formula, space group, functional, remark, ΔHf [eV per atom]
tetragonal Ag2 Fe1 Pd3, P4/mmm, DFT-LDA, doubtful: it relaxed to a cell whose proportions differ from the given one's by over 8%, -0.03
cubic Cu1 Ga1 Sn1, F-43m, DFT-LDA, -, -0.05
HgZn3S2Te2, P3m1, DFT (PBEsol), -, -0.39
cubic Pt1 Sc1 Zn2, Fm-3m, optB88-vdW, doubtful: it includes the strain energy of another functional's geometry, -0.69
rhombohedral Ag1 Fe1 Ni2, R-3m, DFT (PBEsol), -, 0.16
orthorhombic Cu2 In6 La1 Y1, Amm2, WC, doubtful: it includes the strain energy of another functional's geometry, -0.36
tetragonal As1 Ca4 Cl1 Se2, I4/mmm, WC, doubtful: it includes the strain energy of another functional's geometry, -1.88
tetragonal Ga1 Ni2 Ti3, P4/mmm, BEEF-vdW, -, -0.38
rhombohedral Pd5 Si1, R32, RPA@r²SCAN, -, -0.27
Si3SnO6, R-3m, r2SCAN meta-GGA, -, -1.53
orthorhombic As1 Ba2 P1 Sc2, Imma, MACE-MPA-0 (machine-learned potential), -, -0.96
tetragonal Hg1 La1 O1 Sb1, P4/nmm, SCAN+rVV10, -, -1.82
tetragonal Ba4 Ca1 Te5, I4/mmm, DFT-LDA, doubtful: it includes the strain energy of another functional's geometry, -1.72
tetragonal Ag5 Sb1 Y1, P4/mmm, DFT-LDA, -, 0.01
hexagonal Ag2 Cs2 Se1 Te1, P-6m2, r2SCAN meta-GGA, -, -0.80
monoclinic F5 Ge1 In1, C2/c, r2SCAN meta-GGA, -, -2.50
monoclinic Ge1 Sn1, C2/m, r2SCAN meta-GGA, doubtful: it relaxed to a cell whose proportions differ from the given one's by over 8%, 0.25
trigonal N2 S2 Ti3 Zr1, P3m1, DFT (PBEsol), -, -1.77
orthorhombic P4 Ru1, C2221, OFR2, -, -0.46
triclinic Ag1 Cd1 Li1 Se3 Si1 Te1, P1, r²SCAN+SOC, -, -0.62
trigonal Ca2 Cd1 O3, P-3m1, LAK, -, -2.65
hexagonal Cu1 Ga2 Mg6, P-62m, MS-B86bl, -, -0.12
trigonal Al8 Ba1 La3, P3m1, DFT (PBEsol), -, -0.40
tetragonal Ga1 Ir2 Zr1, I4/mmm, LAK, doubtful: it includes the strain energy of another functional's geometry, -0.87